Computed values

Compound	Space group	Case	Functional	Remark	Result
amorphous In-Ga oxide (In:Ga = 2:1)	-	O atom (bonded to 4 In; 2.77 Å from the defect) at interstitial H (charge -1; as H on metal; nearest metals In at 1.8 Å, In at 1.8 Å, Ga at 3.0 Å, Ga at 3.1 Å and In at 3.3 Å)	LAK on r2SCAN geometries	such values missed their lab check; a learned potential made the glass; usually not the lowest form at this charge	quadrupole coupling C_Q of ¹⁷O 2.99 MHz
the gas-phase abstraction Mo(PhEt)2 + CH3 → Mo(cyclo[C(CH2CH2)CHCHCHCHCH])(PhEt) + CH4	-	PhEt: ethylbenzene	transition-state theory with Eckart tunneling on ωB97M-V//ωB97X-D3(BJ)	not checked against measurements	log10 of the rate constant in cm³ molecule⁻¹ s⁻¹ (100 °C, high-pressure limit) -19.2; log10 of the rate constant in cm³ molecule⁻¹ s⁻¹ (200 °C, high-pressure limit) -18.0; log10 of the rate constant in cm³ molecule⁻¹ s⁻¹ (300 °C, high-pressure limit) -17.1; log10 of the rate constant in cm³ molecule⁻¹ s⁻¹ (400 °C, high-pressure limit) -16.4
hydrogenated amorphous SiC with 42 atomic percent hydrogen (simulated as Si40C44H60)	-	reaction Si-C + HBr → Si-Br + H-C of one molecule with one Si-C bond, for cleavage of one typical Si–C bond of length 1.92 Å, Si center bound to 4 C, departing C bound to 2 H and 2 Si, angles at C of 103°, 109° and 120° to the bond	r2SCAN+rVV10	this method missed its lab check on reaction energies; the glass is a bond-switching model	free energy of reaction (each gas at 1 bar, 25 °C) 2.92 eV; free energy of reaction (each gas at 1 bar, 400 °C) 3.55 eV; free energy of reaction (each gas at 1 bar, 900 °C) 4.37 eV
wurtzite ZnO	P63mc	Al on Zn's site next to Cu on Zn's site, charge +1, spin 1/2, about Cs symmetry, nucleus: Cu with 4 O at 1.92 to 2.18 Å, part of the defect and with the most spin	PBEsol on HSE06 geometries	transition-metal guests' couplings missed their lab check; the orbital term is left out, and may be large	axial ⁶³Cu hyperfine coupling b (A∥ = a + 2b) -204 MHz
MgO	-	substitutional aluminum on the magnesium site neighboring substitutional titanium on the magnesium site, net charge 0, spin state S = 3/2, defect symmetry ~C2v	DD-PBE0 on HSE06 geometries	-	net spin on all the Al atoms 0.01 electrons; net spin on all the Mg atoms 0.24 electrons; net spin on all the O atoms 0.48 electrons; net spin on all the Ti atoms 2.27 electrons
bilayer of BiTeI (Te-Bi-I from the bottom) on BiTeI (I-Bi-Te from the bottom) in AcB CbA stacking	-	sites labeled bottom to top, uppercase for anions and lowercase for cations	optB86b-vdW	not checked against measurements; sensitive to the choice of valence shells	interlayer spacing between the facing atomic planes 3.207 Å
Mg at the Σ13 (431)[-111] symmetric tilt grain boundary in fcc Cu	-	area per solute atom of 0.98 nm²	DFT (PBEsol)	only its sign in r2SCAN was checked against measurements	Rice-Wang change in the work of separation per solute atom (negative if embrittling) (solute left where the cleavage finds it) 0.02 eV
Sb-site-doped InSb (F-43m) with 4.5×10²⁰ P atoms per cm³ (3.12% of that sublattice)	-	ordered doping with neutral centers, lattice parameters constrained to undoped r2SCAN+rVV10 values, excluding spin-orbit coupling	HSE06 on r2SCAN geometries	not checked against measurements	shift of the valence band edge on doping (aligned at the host's cores) -0.023 eV; spectral weight kept by the valence band edge 98 %; share of the valence band edge on P 1.1 %; shift of the conduction band edge on doping (aligned at the host's cores) -0.093 eV; spectral weight kept by the conduction band edge 96 %; share of the conduction band edge on P 2.1 %
a regular C-C bond with added F near the interface of SiO2 on the polar faces of 4H-SiC (model 4)	-	1.1 Å into the 4H-SiC from interface 1, the Si face, (0001), of 4H-SiC against SiO2	r2SCAN meta-GGA	one site in one model; the passivant doesn't stay bonded at the defect; its depth differs with its charge; not checked against measurements	passivation reaction energy (negative if exothermic) exchanging atoms with F2 molecules (Fermi level at mid-gap of 4H-SiC) -1.96 eV; passivation reaction energy (negative if exothermic) from HF, releasing 1/2 H2 (Fermi level at mid-gap of 4H-SiC) 0.86 eV
gas-phase reaction CH2CCHCHCHCCH → CH2CCCHCHCCH + H	-	-	r2SCAN+rVV10//PBE0-D3(BJ)	not checked against measurements	reaction enthalpy at 298 K 326.8 kJ/mol
amorphous gallium-zinc oxide (1:5 Ga:Zn)	-	Zn atom (bonded to 4 O; 3.86 Å from the defect) at an O vacancy holding one H (charge +1; as H on metal; the missing O was bonded to 4 Zn; nearest metals Zn at 1.6 Å, Zn at 2.0 Å, Zn at 2.1 Å, Zn at 2.9 Å and Zn at 3.5 Å)	r2SCAN meta-GGA	not checked against measurements; a learned potential made the glass; without the cell's charged background, about 0.2 eV higher per unit of positive charge; with the core hole its sign may differ	initial-state Zn 1s binding-energy shift (relative to its element's mean in the defect-free film) -0.19 eV; initial-state Zn 1s binding-energy shift (relative to the same atom without the defect) -0.03 eV
reaction Ir(EtCp)(CO)2* → Ir(CO)2* + (EtCp)* on Ir(111) precovered with 5.6 NH per nm²	-	in-plane cell area 1.61 nm²	harmonic transition-state theory on r2SCAN+rVV10//rev-vdW-DF2	the same calculation in rev-vdW-DF2 missed its lab check on clean surfaces' barriers; the layer has a lower arrangement that the search missed; the barrier may be too high, as the path starts above the reactants' lowest state; the layer rearranges into a higher form than its reference, and a lower one may exist; the search may have missed a lower arrangement of the layer; no saddle, and the path may rise further; may be too fast, as any rise to the separated fragments isn't counted	log10 of the reaction probability per collision from the gas (300 °C, if the layer doesn't block it) 0.0
gaseous TaCl4(Me-amd)⁺	-	doublet, cation of: tetrachloro(N,N'-dimethylacetamidinato)tantalum	ωB97X-D3(BJ)	-	highest Hirshfeld spin population on one Cl atom 0.03; Hirshfeld spin population on the N,N'-dimethylacetamidinato ligand 0.95
wurtzite AlN	P63mc	Y on Al's site next to interstitial N, charge -3, atom: N with 5 Al at 2.00 to 2.02 Å, 1 Y at 2.13 Å and 3 N at 2.28 to 2.39 Å, part of the defect	r2SCAN ΔSCF	such values missed their lab check	core-level N 1s binding-energy shift (relative to the perfect crystal) -3.52 eV; initial-state part of the N 1s shift (relative to the perfect crystal) -3.17 eV; final-state (screening) part of the N 1s shift (relative to the perfect crystal) -0.35 eV
(0001) surface of fluorinated α-Al2O3, 10.2 F atoms/nm²	-	ligand transfer F* + Zn(CH3)2 → CH3* + ZnF(CH3), which hands CH3 to a top Al atom (originally bonded to 2 O and 2 F), surface area of 1.37 nm² per cell	RPBE//r2SCAN+rVV10	not checked against measurements; the starting site has a lower form	energy of the most strongly bound state found (relative to the separated reactants) -0.30 eV; reaction energy (from the most strongly bound state found to the separated products) 0.84 eV
layered hexagonal (held flat) Al0.75Sc0.25N with Zn on 4.17% of the cation sites and Zr on 4.17% of the cation sites	-	stress-free, one quasi-random Al32Sc12Zr2Zn2N48 cell	r2SCAN+rVV10	not checked against measurements	energy relative to the wurtzite phase 96.5 meV per formula unit
amorphous In-Ga-Zn oxide (In:Ga:Zn = 3:1:1)	-	O atom (bonded to 4 In; 3.67 Å from the defect) at interstitial H (charge +1; as a hydroxyl; nearest metals Ga at 2.4 Å, In at 2.6 Å, Ga at 2.6 Å, In at 2.9 Å and In at 2.9 Å)	LAK on r2SCAN geometries	such values missed their lab check; a learned potential made the glass	quadrupole coupling C_Q of ¹⁷O 1.96 MHz
rutile (TiO2)	-	substitutional palladium on the titanium site, spin state with total moment 1 μB for defect charge -1 and 2 μB for defect charge -2	DD-r2SCAN	depends on the cell's size; such values missed their lab check	vertical emission energy if radiative (electron capture at charge -1) 0.32 eV; vertical photoionization energy (electron release from charge -2) 2.56 eV
amorphous oxide with a metal composition of In:Ga:Zn = 10:1:1	-	Zn atom (bonded to 4 O; 2.08 Å from the defect) at an O vacancy (charge 0; the missing O was bonded to 2 Ga and 1 Zn; nearest metals Ga at 1.5 Å, Ga at 1.7 Å, Zn at 2.1 Å, Ga at 3.2 Å and In at 3.5 Å)	r2SCAN meta-GGA	not checked against measurements; a learned potential made the glass; it may ionize in a larger cell; with the core hole its sign may differ	initial-state Zn 1s binding-energy shift (relative to its element's mean in the defect-free film) 0.27 eV; initial-state Zn 1s binding-energy shift (relative to the same atom without the defect) 0.21 eV
HfO2/SiO2/Si0.75Ge0.25(001) (channel strained to Si)	-	O atom (bonded to 2 Si at 1.62 to 1.63 Å with an angle of 149°; 2.7 Å from the defect's centre; at the Si0.75Ge0.25/SiO2 interface at the channel's lower face) at a Si dangling bond (backed by two Ge and one O) with added CH3 (charge 0; 1.1 Å into the amorphous SiO2 from the Si0.75Ge0.25/SiO2 interface at the channel's lower face) in a stack	HSE06 ΔSCF	atoms' shifts narrowly missed their lab check; one small model of the interface; the alloy is an ordered stand-in	core-level O 1s binding-energy shift (relative to the same atom without the defect) -0.11 eV
elementary step CH3OH* ⟶ CH2OH* + H* on a Rh(111) surface precovered with hexafluoroacetylacetonate at 1.3 nm⁻²	-	1.57 nm² cell, hfac: hexafluoroacetylacetonate	r2SCAN+rVV10//rev-vdW-DF2	the same calculation in rev-vdW-DF2 missed its lab check on clean surfaces' barriers; the slab's lower magnetic state isn't used; the clean surface's cell may differ in width	energy of the transition state less that on the clean surface, both relative to the gas -0.40 eV
orthorhombic Co2Si	Pnma, No. 62	randomly distributed Co vacancies, 5% Co-site defects, equivalent to 3.1 in every 100 lattice sites, spins initialized ferromagnetically	r2SCAN on PBEsol geometries	any ferromagnetism of this host is weak, and may not be real; this functional tends to overestimate metals' moments	density of states at the Fermi level 0.60 states/(eV atom)
bare monoclinic-phase HfO2 (001) substrate	-	F atom (bonded to 2 Hf of the surface; F-surface Hf 2.08 to 2.16 Å) of reacted hexafluorobutadiene (split into C4F4 (on Hf and O) and 2 × F (on Hf)), θ = 0.95 nm⁻²	r2SCAN+rVV10	the surface is metastable, as it has a lower form; other products may be lower	height above the adsorbate-free surface's top heavy atom 0.3 Å
orthorhombic Si2N2O	Cmc21, No. 36	sinoite-type, axes ordered c < b < a, [010] uniaxial tension, transverse and shear stresses relaxed	r2SCAN meta-GGA	-	transverse strain (perpendicular to the load and to [100], at 30% tensile strain) -7.0 %; transverse strain (perpendicular to the load and to [100], at 31.2% tensile strain) -7.5 %; transverse strain (perpendicular to the load and to [100], at 31.9% tensile strain) -7.5 %; transverse strain (perpendicular to the load and to [100], at 32.5% tensile strain) -8.1 %
amorphous gallium-zinc oxide (1:1 Ga:Zn)	-	O atom (bonded to 1 Ga and 2 Zn; 2.92 Å from the defect) at an O vacancy holding one H (charge +1; as H on metal; the missing O was bonded to 2 Ga and 1 Zn; nearest metals Zn at 1.9 Å, Ga at 2.0 Å, Ga at 3.1 Å, Zn at 3.3 Å and Zn at 3.5 Å)	HSE06 on r2SCAN geometries	such values missed their lab check; a learned potential made the glass	quadrupole coupling C_Q of ¹⁷O 4.23 MHz
reaction AlH3(N(CH3)3)* → AlH2(N(CH3)3)* + H* on Al/Ir-terminated IrAl(110) precovered with 15.6 Ir per nm²	-	in-plane cell area 1.02 nm²	optB88-vdW//rev-vdW-DF2	the same calculation in rev-vdW-DF2 missed its lab check on clean surfaces' barriers; a bond is so stretched that an adsorbate may be little more than its pieces; an adsorbed state may be short-lived; it may split as it lands	activation barrier from the adsorbed reactant 0.09 eV
otherwise hydrogen-terminated GaN(0001) 2×2 surface with nitrogen adatoms	-	reaction OH* + H* → H2O(g) (recombinative desorption) at an adatom and the nearest rest atom (N-H and Ga-OH), A = 1.05 nm² per surface cell	rev-vdW-DF2//r2SCAN+rVV10	r2SCAN+rVV10 missed its lab check on barriers; the saddle may be that of another motion	activation barrier 2.45 eV
amorphous indium-zinc oxide (5:1 In:Zn)	-	In atom (with a share of the trapped electrons; neighbours O at 2.10, 2.19 and 2.26 Å; nearest metal In at 3.26 Å; 1.86 Å from the defect) at an O vacancy (charge 0; the missing O was bonded to 4 In; nearest metals In at 1.9 Å, In at 2.3 Å, In at 2.5 Å, In at 2.7 Å and Zn at 3.1 Å)	r2SCAN meta-GGA	not checked against measurements; a learned potential made the glass; it may ionize in a larger cell; with the core hole its sign may differ	initial-state In 1s binding-energy shift (relative to its element's mean in the defect-free film) 0.35 eV; initial-state In 1s binding-energy shift (relative to the same atom without the defect) 0.00 eV
cubic AlCo	Pm-3m, No. 221	free-standing [110] nanowire (d = 1.91 nm), modeled as a periodic Al51Co51 cell of 102 atoms	r2SCAN on rescaled PBEsol geometries	-	density of states at the Fermi level 0.278 states/(eV atom)
PbZrO3	Pbam	Br on O's site, on the 4f site with 2 Zr neighbours at a mean 2.05 Å	HSE06 hybrid DFT	a lower state may be missing; this method missed its lab check	highest stable charge 1 e; lowest stable charge -1 e
4H-SiC	P63mc	C on Si's site next to vanadium (V, which isn't a vacancy) on Si's site, 4H polytype, charge 0, C1 symmetry, local vibrational mode: the 3rd highest of 6, mostly of atoms other than the defect's C, in a phonon gap	r2SCAN meta-GGA	its lab check passed, but had no case like this	isotope shift of the harmonic wavenumber (¹³C in place of ¹²C at the defect's C) -2.5 cm-1
GaP	-	substitutional copper on the gallium site, charge 0, spin 1, about C3v symmetry, nucleus: Ga with 4 P at 2.34 to 2.37 Å, 3.8 Å from the atom with the most spin, mean of 3 alike	DD-PBE0 on HSE06 geometries	sensitive to the k-mesh	net spin on the atom (in its Voronoi cell) 0.011 electrons